RS-DDH predicts that Cs3F4Tl [R3m, #160] (biaxially strained by -2% in the (0001) plane) has a calculated smallest direct gap of 7.445 eV.

DD-RSH-CAM predicts that Cd5S3Se2 [I-4m2, #119] (+2% uniaxial strain parallel to [001]) has a calculated smallest direct gap of 2.112 eV.

HISS gives Cd2Hg2Te5Zn [R3m, #160] a calculated smallest direct gap of 0.962 eV.

GW (G0W0@HSE06) gives gallium vanadate [C2/m, #12] a calculated smallest direct gap of 4.510 eV.

DFT (PBEsol) predicts that GeN4PbSi [Imma, #74] (constrained to the SnGeSiN4 lattice) has a calculated smallest direct gap of 0.321 eV.

SCAN gives CaPb3Se4 [Cmmm, #65] a calculated smallest direct gap of 0.847 eV.

HSE06 hybrid DFT gives CN [Pnnm, #58] (biaxially strained by +0.8% in the (010) plane) a calculated smallest direct gap of 5.871 eV.

r²SCANh predicts that Al2BP3 [I-4m2] (+2.25% shear strain between [001] and [110]) has a calculated smallest direct gap of 1.887 eV.